First-principles data

the third transition state in the aqueous cleavage of the Si-Si bond of Si(SiH3)F2-SiH3 (a cluster model of silicon) by H2F3⁻, 3 further explicit waters, etchant at 1 mol/L, associative path; at this point: Si-F forms and 3 H transfers by B3LYP-D4/C-PCM → r(Si–Si_leaving) 4.776 angstrom, imaginary frequency magnitude 761 1/cm, Si-F distance (forming bond) 2.623 angstrom, angle between the forming bond and the leaving-group bond 118 deg
first transition state in the aqueous cleavage of the Si-Si bond of Si(SiH3)F2-SiH3 (a cluster model of silicon) by H3PO4, 3 further explicit waters, etchant at 1 mol/L, associative path; at this point: Si-O forms by B3LYP-D4/C-PCM (remark: the vibrations don't confirm a saddle) → r(Si–Si_leaving) 2.342 angstrom, Si-O distance (forming bond) 2.141 angstrom, angle between the forming bond and the leaving-group bond 81 deg
second transition state in the aqueous cleavage of the Si-Si bond of SiH-Si across the dimer of a nine-atom cage cut from Si(100) and capped with H (a cluster model of silicon) by HF, 3 further explicit waters, etchant at 1 mol/L, direct path with no adduct; at this point: H transfer by B3LYP-D4/C-PCM → r(Si–Si_leaving) 5.023 angstrom, imaginary frequency magnitude 533 1/cm
first transition state in the aqueous cleavage of the Si-Si bond of Si(OH)3-SiH2OH (a cluster model of silicon) by HF, 3 further explicit waters, etchant at 1 mol/L, associative path; at this point: Si-F forms and H transfer by B3LYP-D4/C-PCM → r(Si–Si_leaving) 2.338 angstrom, imaginary frequency magnitude 141 1/cm, Si-F distance (forming bond) 2.195 angstrom, angle between the forming bond and the leaving-group bond 78 deg
second transition state in the aqueous cleavage of the Si-Si bond of Si(OH)3-SiH3 (a cluster model of silicon) by OH⁻, 2 further explicit waters, etchant at 1 mol/L, associative path; at this point: Si-Si breaks by B3LYP-D4/C-PCM → r(Si–Si_leaving) 2.964 angstrom, imaginary frequency magnitude 148 1/cm
first transition state in the aqueous cleavage of the Si-Si bond of SiH(GeH3)(SiH3)-SiH3 (a cluster model of SiGe) by HF, 3 further explicit waters, etchant at 1 mol/L, associative path; at this point: Si-F forms and 2 H transfers by B3LYP-D4/C-PCM → r(Si–Si_leaving) 2.340 angstrom, imaginary frequency magnitude 414 1/cm, Si-F distance (forming bond) 1.909 angstrom, angle between the forming bond and the leaving-group bond 92 deg
the first intermediate in the aqueous cleavage of the Si-Si bond of SiH2(OH)-SiH3 (a cluster model of silicon) by HF2⁻, 3 further explicit waters, etchant at 1 mol/L, associative path; at this point: adduct by B3LYP-D4/C-PCM → r(Si–Si_leaving) 2.358 angstrom, new Si–F bond length 1.783 angstrom, angle θ between the newly formed bond and the bond to the leaving group (LG) 88 deg
intermediate in the aqueous oxidation of the Si-Si bond of Si(AsH2)(SiH3)(OH)-SiH3 (a cluster model of silicon with arsenic) by peracetic acid, 3 further explicit waters, etchant at 1 mol/L, multistep oxidation; at this point: adduct by B3LYP-D4/C-PCM → r(Si–Si_leaving) 2.368 angstrom